Simulation summary

(0001) cleavage with Sc replacing Ru atoms at the fracture plane in hexagonal elemental ruthenium in P6_3/mmc (3.95 Sc atoms/nm² (1 per 4 primitive surface cells), charge-neutral supercell, cleaved between atomic layers 2.13 Å apart) was studied in r2SCAN (remark: this method missed its lab check), where its E_seg per Sc atom (bulk → relaxed cleavage surface, negative values weaken cohesion) equals -1.18 eV and its relative change in relaxed cleavage energy compared with the pristine crystal equals -13.0 %.